Calculated properties

Q: What does transition-state theory on optB88-vdW//r²SCAN+rVV10 (no better than guessing on published processes) give for the initial uptake of HfCl4 after the inhibitor (dimethylamino)trimethylsilane (100 Pa; a full layer wherever it stays) on bare Pt(111) versus amorphous SiO2 with 4.1 OH per nm² (precursor at 10 Pa) (remark: r2SCAN+rVV10 missed its lab check on sticking probabilities; first steps on ideal surfaces, not a film's selectivity; one patch of a glass that a learned potential made; the limits are for a further step that takes 1 s or no time; the slab has a lower form; this approach missed its lab check on selectivity; uptake on Pt(111) is rough; uptake on SiO2 may be too high)?
A: The lower limit of log10 of the uptake rate on Pt(111) over that on SiO2 (150 °C) is 7.0, the lower limit of log10 of the uptake rate on Pt(111) over that on SiO2 (250 °C) is 3.5, the upper limit of log10 of the uptake rate on Pt(111) over that on SiO2 (150 °C) is 10.0 and the upper limit of log10 of the uptake rate on Pt(111) over that on SiO2 (250 °C) is 8.1.